Computed values

bare (10-10)-oriented GaN substrate, etch step NF3(g) → 3 F (each on 1 Ga) + N (on 1 N), which frees N2, with the surface's Ga-N formed, and Ga-N and Ga-N parted (NF3 breaking its N-F bond), computational cell spanning 0.99 nm² in the surface plane / r2SCAN+rVV10 / highest occupied level of the slab (before the step, relative to vacuum): -5.88 eV / lowest unoccupied level of the slab (before the step, relative to vacuum): -3.96 eV / change in the cell's outward dipole (at the transition state, from the surface before the step): 0.21 e Å
rock salt AlN with Li on 12.5% of the cation sites and Hf on 25% of the cation sites, stress-free, one quasi-random Al30Hf12Li6N48 cell / HSE06 on r2SCAN+rVV10 geometries (remark: the same calculation in r2SCAN+rVV10 missed its lab check) / energy relative to the wurtzite phase: 74.3 meV per formula unit
amorphous In-Ga-Zn oxide (In:Ga:Zn = 2:1:3), O vacancy with one H 3.5 Å away (charge 0; as H on metal; the missing O was bonded to 1 Ga and 3 Zn; the metals nearest to the vacant site are Zn at 1.6 Å, Zn at 2.0 Å, Zn at 2.0 Å, Zn at 2.2 Å and Zn at 3.2 Å) / r2SCAN (remark: not checked against measurements; a learned potential made the glass; this form is never the stable one in HSE06) / standard deviation of the whole ESR pattern from In, Ga and H hyperfine splittings: 21.0 mT / standard deviation of the whole ESR pattern from In, Ga and H hyperfine splittings (without the nucleus that adds most): 17.8 mT / participation ratio of the spin (as a share of a cell of about 160 atoms): 0.082
6-atom Mn nanocluster on Ru(0001) with O occupying 25% of the hcp hollows in a (2×2) superstructure, energetically preferred 3D or upright adsorption geometry / r2SCAN+rVV10 (remark: the slab's magnetism may be an artefact) / shortest Mn-Mn distance within the cluster: 2.46 Å / shortest distance to a surface O atom: 1.91 Å / net Bader charge on the cluster: 2.63 e / net Hirshfeld spin moment on the cluster: 9.8 μB / adhesion energy against the free cluster frozen in this shape (positive if bound): 12.67 eV
monoclinic scandium aluminum nitride (ScAl7N8) (space group Cm), substitutional palladium on the scandium site, ordered alloy / DD-RSH-CAM (remark: less sure for a partly filled d or f shell) / transition level above valence band (+2/+1): 0.87 eV / transition level below conduction band (+2/+1): 5.13 eV / transition level above valence band (+1/0): 1.67 eV / transition level below conduction band (+1/0): 4.34 eV / transition level above valence band (0/-1): 3.17 eV / transition level below conduction band (0/-1): 2.83 eV
α-cristobalite SiO2(101) at a surface fluorine coverage of 4.9 nm⁻², Cl atom (bonded to Ta; Cl-Ta 2.32 Å; one of 4 alike) of intact adsorbed TaCl5, adsorbate coverage of 0.61 per nm² / PBEsol ΔSCF on r2SCAN+rVV10 geometries (remark: its lab check passed, but had no case like this) / core-level Cl 2p3/2 binding energy (from the vacuum level of the adsorbate-free surface, calibrated to one measured line): 205.03 eV
monoclinic ZrO2, substitutional iron on the zirconium site, net charge: -1, number of unpaired electrons: 5 / HSE06 (partly with r2SCAN force constants) + T-matrix (remark: not checked against measurements; the defect's scattering is probably a little low; a charged defect's resonance can depend on the cell's size; leaves out scattering by the defect's spin or reorientation; the host's anharmonic force constants fit less well than usual) / lowest resonant phonon-scattering frequency (sharp or broad, from the scattering phase shifts): 2.9 THz
reaction Ir(EtCp)(chd)* → Ir(chd)* + (EtCp)* on Ir(111) precovered with 3.7 NH per nm², 1.61 nm² cell, chd: 1,3-cyclohexadiene / r2SCAN+rVV10//rev-vdW-DF2 (remark: the same calculation in rev-vdW-DF2 missed its lab check on clean surfaces' barriers; the layer has a lower arrangement that the search missed; the search may have missed a lower arrangement of the layer; DFT didn't follow the whole path; the saddle is mainly another motion than the bond's breaking) / activation barrier from the adsorbed reactant: 0.90 eV
gas-phase ligand-exchange reaction VCl4 + BH3 → VHCl3 + BH2Cl / collision-limit rate theory on CCSD(T)//ωB97X-D3(BJ) (remark: not checked against measurements; no saddle was found, and the real rate may be far lower; a second search found a slower path, over a saddle) / log10 of an upper bound on the rate constant in cm³ molecule⁻¹ s⁻¹ (100 °C, high-pressure limit): -11.9 / log10 of an upper bound on the rate constant in cm³ molecule⁻¹ s⁻¹ (200 °C, high-pressure limit): -10.9 / log10 of an upper bound on the rate constant in cm³ molecule⁻¹ s⁻¹ (300 °C, high-pressure limit): -10.2 / log10 of an upper bound on the rate constant in cm³ molecule⁻¹ s⁻¹ (400 °C, high-pressure limit): -9.8
HfS2 (P-3m1) with Re on 2.08% of the Hf sites (3.1×10²⁰ cm⁻³), bulk layered crystal, periodic array of neutral dopants, at the undoped r2SCAN+rVV10 lattice, no spin-orbit coupling / r2SCAN on r2SCAN+rVV10 geometries (remark: not checked against measurements) / calculated mean energy of the minority-spin impurity band in the gap (above the valence band edge): 1.30 eV / calculated bottom of the minority-spin impurity band in the gap (above the valence band edge): 1.23 eV / calculated top of the minority-spin impurity band in the gap (above the valence band edge): 1.44 eV / filling of the minority-spin impurity band in the gap: 0.0 % / share on Re of the minority-spin impurity band in the gap: 43 % / share on Re's neighbors of the minority-spin impurity band in the gap: 11 %
cyclo[CH(SiH2)CHCHCHCH]* ⟶ (Cp)* + SiH2* on Ti5Si3(0001) with mixed Si/Ti termination / harmonic transition-state theory on rev-vdW-DF2 (remark: this method missed its lab check on barriers; the program warned about an electronic state) / log10 of the forward rate constant in s⁻¹ (200 °C): 9.6 / log10 of the forward rate constant in s⁻¹ (300 °C): 10.1 / log10 of the forward rate constant in s⁻¹ (400 °C): 10.5 / log10 of the backward rate constant in s⁻¹ (300 °C, per site at unit coverages): 1.1
gaseous c-C4F6, name: hexafluorocyclobutene / binary-encounter-Bethe (BEB) theory on G0W0 levels//ωB97X-D3(BJ) (remark: not checked against measurements) / total electron-impact ionization cross section at 100 eV: 12.8 Å² / total electron-impact ionization cross section at 200 eV: 11.7 Å² / total electron-impact ionization cross section at 500 eV: 7.76 Å² / total electron-impact ionization cross section at 1000 eV: 4.95 Å²
alpha-Al2O3 (space group R-3c), molybdenum interstitial defect, charge +2, spin 1, about S6 symmetry, nucleus: Mo with 6 O at 2.07 Å and 2 Al at 2.30 Å, part of the defect and with the most spin / PBEsol on HSE06 geometries (remark: transition-metal guests' couplings missed their lab check; the orbital term is left out, and may be large) / isotropic ⁹⁵Mo hyperfine coupling a: 72.7 MHz / axial ⁹⁵Mo hyperfine coupling b (A∥ = a + 2b): 11.7 MHz
amorphous indium-gallium oxide (1:5 In:Ga), O atom (bonded to 3 Ga; 2.39 Å from the defect) at interstitial H (charge +1; as a hydroxyl; nearest metals Ga at 2.4 Å, Ga at 2.5 Å, Ga at 2.6 Å, Ga at 2.8 Å and Ga at 3.1 Å) / r2SCAN (remark: not checked against measurements; a learned potential made the glass; includes a lasting rearrangement of the glass; without the cell's charged background, about 0.2 eV higher per unit of positive charge; with the core hole its sign may differ) / initial-state O 1s binding-energy shift (relative to its element's mean in the defect-free film): 0.12 eV / initial-state O 1s binding-energy shift (relative to the same atom without the defect): -0.03 eV
cubic gallium arsenide (GaAs) (space group F-43m), Ga-site Ti at the 90° As-core Shockley partial, Burgers vector 1/6⟨112⟩, line along ⟨110⟩, glide plane (111), core structure: glide set, with the double-period reconstruction, one defect per 16.0 Å of line / r2SCAN (remark: this method missed its lab check in Si; includes the potential of a charged line, which depends on the cell) / binding energy to the dislocation (positive if they attract, Fermi level 0.2 eV above the valence band): 0.59 eV / binding energy to the dislocation (positive if they attract, Fermi level 0.82 eV above the valence band): 1.50 eV
Sn diffusion along the coincidence interface of Cu(111) with C-terminated 3C-SiC(-1-1-1), matched at 13:9 surface cells, rotated by 13.9°, SiC strained by -1.4% and -1.4% / RPBE (remark: the same calculation in r2SCAN missed its lab check; an idealized interface) / energy of the substitutional Sn above the most stable state of Sn there: 0.00 eV / energy of the pair of substitutional Sn and a vacancy on Cu sites above the most stable state of Sn there: 0.24 eV
amorphous Si3N4 with 4.3 NH2/nm² and 4.3 NH/nm², band of the N-H stretch of NH bonded to Hf and Si (one mode per cell) at the reacting site after the step N-H* + Hf(NMe2)4 → N-Hf(NMe2)3* + HNMe2, cell covering 1.2 square nanometres / PBEsol (remark: such values missed their lab check in r2SCAN+rVV10; one small patch, and a learned potential made the glass; the product may have lower forms) / harmonic wavenumber: 3385 cm-1
H diffusion along the coincidence interface of Al(111) with Ti-terminated TiN(111), matched at 13:12 surface cells, rotated by 16.1°, TiN strained by -1.7% and -1.7% / r2SCAN (remark: this method missed its lab check; an idealized interface) / activation energy including any defect formation (along [-101]): 0.47 eV / activation energy including any defect formation (along [1-21]): 0.47 eV / activation energy in the easiest direction minus the bulk's: 0.25 eV / activation energy in the easiest direction minus the bulk's, plus the segregation energy: -0.48 eV
amorphous In-Ga-Zn-O (In:Ga:Zn = 4:1:1), O atom (bonded to 4 In; 3.70 Å from the defect) at interstitial H (charge +1; as a hydroxyl; nearest metals Zn at 2.4 Å, Ga at 2.5 Å, In at 2.6 Å, In at 2.8 Å and In at 2.9 Å) / r2SCAN (remark: such values missed their lab check; a learned potential made the glass) / quadrupole coupling C_Q of ¹⁷O: -2.40 MHz / field-gradient asymmetry η: 0.74
pristine molybdenum (110) substrate, C atom (in C10H9Ni; bonded to H, 2 C and Ni; one of 4 alike) of reacted NiCp2 (split into C10H9Ni (on Mo) and H (on Mo)), adsorbate coverage of 0.89 per nm² / PBEsol ΔSCF on r2SCAN+rVV10 geometries (remark: its lab check passed, but had no case like this; other products may be lower) / core-level C 1s binding energy (from the Fermi level, calibrated to one measured line): 284.24 eV
sublimation Zn2(C6H19N4Si)2(hmds)2(s) → Zn2(C6H19N4Si)2(hmds)2(g) (C6H19N4Si has SMILES CN(C)[Si]([NH-])(N(C)C)N(C)C), molecular crystal, space group P21/c, Z = 2 in the primitive cell / r2SCAN+rVV10//rev-vdW-DF2 (remark: the same calculation in rev-vdW-DF2 missed its lab check on differences between like compounds) / static sublimation energy (no vibrations): 203.0 kJ/mol / sublimation enthalpy at 298 K (estimated as the static energy minus 2RT): 198.1 kJ/mol
otherwise H-passivated (110) surface of Ge, band of the bend of GeH bonded to three Ge (2 modes per cell) beside the reacting site before the step GeH4(g) → GeH3* + H* (at two bonded surface atoms (bare Ge and bare Ge)), cell covering 1.4 square nanometres / PBEsol (remark: not checked against measurements) / infrared intensity (per cell, field normal to the surface): 1.2 km/mol
amorphous indium-zinc oxide (5:1 In:Zn), In atom (with a share of the trapped electrons; neighbours O at 2.20, 2.24, 2.25 and 2.26 Å; nearest metal In at 2.98 Å; 2.81 Å from the defect) at interstitial H (charge -1; as a hydroxyl; nearest metals Zn at 2.5 Å, Zn at 2.7 Å, In at 2.8 Å, In at 2.8 Å and In at 2.9 Å) / r2SCAN (remark: not checked against measurements; a learned potential made the glass; it may ionize in a larger cell; metals trap two of the electrons, and in HSE06 such forms are almost never as stable as charge +1; without the cell's charged background, about 0.2 eV higher per unit of positive charge; with the core hole its sign may differ) / initial-state In 1s binding-energy shift (relative to its element's mean in the defect-free film): 0.95 eV / initial-state In 1s binding-energy shift (relative to the same atom without the defect): 0.47 eV
defective α-AlF3(01-12) surface with one AlF3 added as an ad-unit, ligand transfer F* + TiCl4 → Cl* + TiFCl3, which hands Cl to the added Al atom (originally bonded to 5 F; already with 2 Cl in place of as many F), simulation cell with a 1.92 nm² cross-section parallel to the surface / r2SCAN+rVV10 (remark: other bonds change too) / zero-point correction to the activation barrier (from the adsorbed state): -0.01 eV / zero-point correction to the transition-state energy (relative to the separated reactants): 0.03 eV